{"compound": "(111)-oriented germanium in which every top surface atom carries one H atom", "system": "etch step (*Ge)3GeH + CF2(g) → (*Ge)2GeH-CF2-*Ge (CF2 inserting into the Ge-Ge back bond), 1.25 nm² surface cell", "method": "r2SCAN+rVV10", "remark": "this method missed its lab check on barriers", "activation energy Ea with respect to the adsorbed reactant state [eV]": 0.66, "relative TS energy (separated reactants = 0) [eV]": 0.51, "Ea,rev [eV]": 1.50, "effective activation energy Ea,eff (greatest rise from any state to any later state) [eV]": 0.66}
{"compound": "gas-phase ion-pair formation e⁻ + CuH(vtms) → Cu(vtms)⁺ (rearranged) + H⁻ + e⁻", "system": "vtms: vinyltrimethylsilane", "method": "ωB97M-V//ωB97X-D3(BJ)", "remark": "not checked against measurements", "thermodynamic threshold (T = 0 K) [eV]": 8.13}
{"compound": "Al", "space_group": "Fm-3m, no. 225", "system": "free-standing [111] NW (diameter 1.58 nm), 85-atom repeat unit", "method": "DFT (r2SCAN)", "broken-bond fraction of the ideal bulk-truncated structure (bulk bonds ≤ 3.38 Å) [%]": 18, "fraction of undercoordinated atoms in the ideal bulk-cut structure [%]": 56}
{"compound": "brookite TiO2(100) (Pbca, free-standing slab, 6 cation layers)", "system": "1 adsorbed NH3 per face per 28 Å² surface unit cell, indices based on a 9.2 × 5.4 × 5.1 Å unit cell", "method": "one-shot HSE06 on r2SCAN+rVV10 orbitals and geometries", "remark": "not checked against measurements", "specific surface energy (mean of both faces, relative to the crystal and free NH3 at 0 K) [J/m²]": 0.3, "reaction energy per NH3 taken up by the bare film (negative if exothermic) [eV]": -1.208}
{"compound": "clean (0001)-oriented α-Al2O3 surface", "system": "Si atom (in C3H9Si; bonded to 3 C, and to O of the surface) of the adsorbed product of the step SiMe3(NMe2) → SiMe3* + NMe2*, adsorbed at an areal density of 0.73/nm²", "method": "r2SCAN on r2SCAN+rVV10 geometries", "remark": "the product may have lower forms", "Bader effective charge of silicon in the ground state [e]": 2.86, "Bader charge of Si with the core hole (hole charge included) [e]": 2.05, "adsorbate Bader electron gain in the core-hole state (overstates charge transfer)": 0.24}
{"compound": "N4Si3", "system": "Si knock-on, β-Si3N4 crystal structure, CN = 4 (N), 182-atom box at 0 K, [-0.11 -0.13 0.24 1] recoil, 23° from a direct hit on a bonded neighbour, N atom 1.6 Å downrange at a lateral offset of 0.7 Å", "method": "r2SCAN molecular dynamics", "peak kinetic energy of the most energetic secondary recoil for a primary recoil of 42.8 eV [eV]": 16.4, "peak kinetic energy of the most energetic secondary recoil for a primary recoil of 51.4 eV [eV]": 19.5, "peak kinetic energy of the most energetic secondary recoil for a primary recoil of 56.3 eV [eV]": 21.3, "peak kinetic energy of the most energetic secondary recoil for a primary recoil of 61.6 eV [eV]": 23.1}
{"compound": "amorphous phase of InGaZnO4", "system": "reaction Zn-O + HF → Zn-F + H-O of one molecule with one Zn-O bond, at one 1.97 Å bond picked as typical, with the attacked Zn bonded to 5 O, and the leaving O to 1 Ga, 1 Zn and 1 In at angles of 99° and 126° to the bond, in the product", "method": "r2SCAN+rVV10", "remark": "a learned potential made the glass; other bonds change too; the molecule falls apart with no barrier; the attacked bond doesn't fully break", "d(Zn–O) between the attacked and leaving atoms [Å]": 2.03, "d(Zn–F) between the attacked atom and the F from the molecule [Å]": 2.09, "distance between the attacking molecule's fluorine and the transferring hydrogen [Å]": 2.11, "distance of the transferred hydrogen atom from the leaving oxygen atom [Å]": 0.98}
{"compound": "oxygen vacancy near the a-ZrO2/a-Al2O3 interface", "system": "0.1 Å from interface 1 in a-Al2O3, coordinated by 1 Al and 2 Zr", "method": "HISS", "remark": "one site in one model; the glass itself may hold the carrier; the defect moves or rebonds away from this site; the same calculation in HSE06 missed its lab check", "(+1/-1) charge transition level above the a-ZrO2 VBM [eV]": 5.60}
{"compound": "a-Si2N2O with mixed termination (1.7 NH2 + 3.4 OH + 3.4 NH per nm²)", "system": "Ge2H6 adsorbed, 1.18 nm² supercell", "method": "transition-state theory on ωB97M-V//r2SCAN+rVV10", "remark": "not checked against measurements; one patch of a glass that a learned potential made; the slab has a lower form", "Arrhenius parameter Ea of molecular desorption at 250 °C [eV]": 0.44, "log10 of the rate constant for non-dissociative desorption in s⁻¹ at 150 °C": 10.6, "log10 of the rate constant for non-dissociative desorption in s⁻¹ at 250 °C": 11.7, "log10 of the rate constant for non-dissociative desorption in s⁻¹ at 350 °C": 12.3, "log10 of the rate constant for non-dissociative desorption in s⁻¹ at 450 °C": 12.8}
{"compound": "HN(CH3)2* on Al/Ir-terminated IrAl(110)", "method": "detailed balance with unit sticking on optB88-vdW//rev-vdW-DF2", "remark": "the same calculation in rev-vdW-DF2 missed its lab check on binding energies", "log10 of the desorption rate constant in s⁻¹ at 200 °C": 4.4, "log10 of the desorption rate constant in s⁻¹ at 300 °C": 6.5, "log10 of the desorption rate constant in s⁻¹ at 400 °C": 7.9}
{"compound": "the reaction CH2NH2* → CH2NH* + H* on Si-terminated C49-TiSi2(021) (axes a < c < b)", "method": "optB88-vdW//rev-vdW-DF2", "remark": "the same calculation in rev-vdW-DF2 missed its lab check; the surface itself rearranges", "intrinsic activation energy of the surface step, from the adsorbed reactant [eV]": 1.20}
{"compound": "Ru(0001) surface with a 1/4 ML p(2×2) oxygen adlayer in hcp hollow sites", "system": "C atom (in C4F5; bonded to F and C, and to O of the surface) of reacted hexafluorobutadiene (split into F (on Ru) and C4F5 (on O and Ru)), adsorbed at an areal density of 0.99/nm²", "method": "PBEsol ΔSCF on r2SCAN+rVV10 geometries", "remark": "not checked against measurements; other products may be lower", "vacuum-referenced C 1s binding-energy shift (work function of the adsorbate-free surface added) vs. gas-phase C4F6 (C bonded to 2 F and C) [eV]": -3.01}
{"compound": "pristine monoclinic HfO2(-111)", "system": "surface O atom (bonded to H and 2 Hf; 0.1 Å above the adsorbate-free surface's top heavy atom) beside reacted H2S (split into SH (on Hf) and H (on O)), adsorbed at an areal density of 0.76/nm²", "method": "HSE06 ΔSCF on r2SCAN+rVV10 geometries", "remark": "its lab check passed, but had no case like this; other products may be lower", "EB(O 1s) (adsorbate-free surface E_vac = 0, calibrated to one experimental line) [eV]": 537.03, "O 1s binding energy shift relative to the substrate peak [eV]": 1.54}
{"compound": "gaseous SiI(NMe2)", "system": "name: (dimethylamido)iodosilicon", "method": "binary-encounter-Bethe (BEB) theory on Hartree-Fock orbitals with an ωB97M-V threshold", "remark": "not checked against measurements", "peak total electron-impact ionisation cross-section [Å²]": 16.1, "electron energy E_max at peak ionization cross section [eV]": 63}
{"compound": "an isolated pair of neutral Na and Pt atoms", "system": "lowest electronic state found, relative to the separate atoms", "method": "scalar-relativistic MP2", "remark": "not checked against measurements; less sure, as one determinant describes the pair poorly", "interaction energy ΔE_int at 0.8 Å [eV]": 254.5}
{"compound": "electron-impact polar dissociation of Si(OH) gas to OH⁻ + Si⁺", "method": "CCSD(T)//ωB97X-D3(BJ)", "remark": "not checked against measurements", "thermodynamic threshold (T = 0 K) [eV]": 11.36}